Computed values

amorphous Ga-Zn-O with Ga:Zn = 5:1, O atom (bonded to 3 Ga and 1 Zn; 2.94 Å from the defect) at interstitial H (charge +1; as a hydroxyl; nearest metals Ga at 2.4 Å, Zn at 2.5 Å, Zn at 2.5 Å, Ga at 2.6 Å and Ga at 2.8 Å) | LAK on r²SCAN geometries (remark: such values missed their lab check; a learned potential made the glass) | C_Q(¹⁷O) -2.88 MHz
LaCl₃(10-10) facet, reaction La* + Cl* + H(Me2amd)(g) → La(Me2amd)* + HCl(g) (Me2amd = N,N'-dimethylacetamidinate) at a top La atom (originally bonded to 8 Cl), 1.96 nm² supercell | HSE06-D3(BJ)//r²SCAN+rVV10 (remark: not checked against measurements) | energy change on ligand uptake 0.52 eV
bare (100)-oriented copper surface, surface Cu atom (bonded to 8 Cu, and to F of the adsorbate; 0.1 Å above the adsorbate-free surface's top heavy atom; one of 4 alike) beside reacted XeF2 (split into Xe (on Cu) and 2 × F (on Cu)), coverage 0.99 × 10¹⁴ cm⁻² | r²SCAN on r²SCAN+rVV10 geometries (remark: other products may be lower) | ground-state Bader charge of Cu 0.25 e | Bader charge on Cu in the core-hole state, including the charge of the hole 0.73 e
aqueous Si(OSiH₃)₂F-OSiH₃ + F⁻ reaction (Si–O cleavage, SiO₂ cluster model), explicit solvation by 3 further H2O, 1 mol dm⁻³ etchant, by an associative mechanism | PBE0-D3(BJ)/SMD//B3LYP-D4 (remark: this method missed its lab check; the change with temperature is unreliable; rough, as its top isn't a saddle) | per-bond log10 TST rate (rate in s⁻¹) for 1 M etchant at T = 80 °C -0.2